Calculated properties

- diamond cubic elemental silicon [No. 227], Cr at an interstitial site, charge state +1, 5 unpaired electrons: PBEsol (partly with r²SCAN force constants) + T-matrix (remark: not checked against measurements; leaves out scattering by the defect's spin or reorientation) resonance frequency for phonon scattering 6.4 THz
- diamond(111) with 1 ML of H (one on each surface C atom), band of the rock of CH3 bonded to Si (mixed with the motion of the slab's own bonds; the higher in wavenumber of 2 such; 3 modes per cell) at the reacting site after the step C-H* + SiMe3(NMe2) → C-SiMe3* + HNMe2, cell area 0.9 nm²: r²SCAN+rVV10 (remark: the product may have lower forms; less sure, as it couples to atoms that were held) contrib. of named motion to band 67 %
- gaseous Nb(OEt)2, name: diethoxoniobium: ωB97X-D3(BJ) Nb(center)–O(ligand) distance 1.891 angstrom, angle subtended at Nb by two O atoms 178 degrees
- amorphous InGaZnO4 (cooled at 3 K/ps), O atom (of a hydroxyl; neighbours Ga at 2.04 Å (which has 5 O), Zn at 2.16 Å (5 O), In at 2.18 Å (6 O); H at 1.001 Å; 1.0 Å from the defect) at interstitial H (charge +1; as a hydroxyl; nearest metals Zn at 2.3 Å, Ga at 2.4 Å, Zn at 2.4 Å, In at 2.6 Å and Zn at 2.7 Å): HSE06 ΔSCF on r²SCAN geometries (remark: a learned potential made the glass; without the cell's charged background, about 0.2 eV higher per unit of positive charge) ΔBE(O 1s) relative to the O mean in the defect-free film 0.84 eV
- clean TiN(100), reaction [C4H9N]H* + Ru(EtCp)2 → [C4H9N]Ru(EtCp)* + EtCpH (Ru(EtCp)2 = bis(ethylcyclopentadienyl)ruthenium) at a full inhibitor layer of butylamine (bound by BuNH2 → C4H10N* + ½ H2; 5.6 per nm²), 1.78 nm² supercell: optB88-vdW//r²SCAN+rVV10 (remark: not checked against measurements; a structure isn't fully relaxed; from a constrained structure, not a true saddle; its electronic state is in doubt) surface reaction barrier starting from the adsorbed state 7.52 eV
- gas-phase reaction PH2(OiPr) → PH3 + Me2CO: PBE0-D3(BJ) (remark: not checked against measurements) ΔH‡_298K for a single step 291.5 kJ mol⁻¹, activation entropy ΔS‡ at T = 298 K and p = 1 bar for a single step -5 J/(mol K)
- 4H-SiC(0001) with bilayer-height steps and H termination away from the reaction site, reaction SiCl4(g) → SiCl3* + Cl* (dissociative adsorption; SiCl3 goes to the C atom and Cl to the Si atom) at an atom of a step's edge and the lower terrace's nearest (bare C and bare Si), 2.62 nm² surface cell: transition-state theory on HSE06-D3(BJ)//r²SCAN+rVV10 (remark: r2SCAN+rVV10 missed its lab check on barriers) common logarithm of the barrier-crossing frequency per free site, in s⁻¹, from the gas at 1 Torr and 1100 °C 3.3, common logarithm of the barrier-crossing frequency per free site, in s⁻¹, from the gas at 1 Torr and 1350 °C 3.1, common logarithm of the barrier-crossing frequency per free site, in s⁻¹, from the gas at 1 Torr and 1600 °C 2.9
- gaseous Hf(MeCp)(NMe2)3, name: tris(dimethylamido)(methylcyclopentadienyl)hafnium: ωB97X-D3(BJ) smallest angle subtended at hafnium by two bonded nitrogen atoms 103 degrees, maximum N-Hf-N angle 105 degrees
- dissociation of adsorbed CHOH into adsorbed COH and H on Mo/N-terminated β-Mo<sub>2</sub>N(001): optB88-vdW//rev-vdW-DF2 (remark: the same calculation in rev-vdW-DF2 missed its lab check; the program warned about an electronic state; only an estimate, as no saddle converged) activation energy from the adsorbed reactant 0.39 eV
- NBN(ads) → BN(ads) + N(ads) on the Rh(211) surface: rev-vdW-DF2 (remark: not checked against measurements) reaction energy relative to isolated adsorbed species, without coadsorbate interactions -0.55 eV
- CH<sub>2</sub>CHCH<sub>2</sub> on the Si-terminated PtSi(011) surface (axes b < a < c): RPBE//rev-vdW-DF2 (remark: the same calculation in rev-vdW-DF2 missed its lab check) ΔE<sub>form</sub> (ref. CH<sub>4</sub>(g) and H<sub>2</sub>(g)) 2.68 eV
- normal-density amorphous SiO<sub>2</sub> generated by bond switching, reaction Si-O + NH3 → Si-NH2 + H-O of one molecule with one Si-O bond, at one 1.64 Å bond picked for a low product, with the attacked Si bonded to 4 O, and the leaving O to 2 Si at an angle of 143° to the bond, with the molecule beside it, before it reacts: r²SCAN+rVV10 (remark: the glass is a bond-switching model) Si···O separation of the attacked centre and the leaving atom 1.64 angstrom, r(Si_attacked–N_molecule) 4.38 angstrom, N(molecule)–H(transferred) distance 1.02 angstrom, internuclear distance r from the migrating H to the leaving-group O 5.67 angstrom